First-principles data

hexagonal SnTi3, (0001) surface, 7.1 Å thick film by DFT (PBE) → vacuum work function 4.20 eV